Simulation summary

Sr3(BO3)P (space group P63/mmc) was studied in r2SCAN+rVV10, where its shear modulus equals 43 GPa and its Young's modulus equals 104 GPa.
Within r2SCAN, monoclinic Hf2TiO6 (space group Cc, #9) is found to have a shear modulus of 70 GPa and a Young's modulus of 189 GPa.
trigonal Be2B7N7Te2 (space group P3, #143) was studied in r2SCAN, where its density equals 3.24 g/cm³, its energy above competing phases equals 30 meV/atom and its cohesive energy equals 6.09 eV/atom.
Within r2SCAN, Ti12O23(O2) (space group Cm) is found to have a density of 3.92 g/cm³, an energy above competing phases of 38 meV/atom and a cohesive energy of 6.64 eV/atom.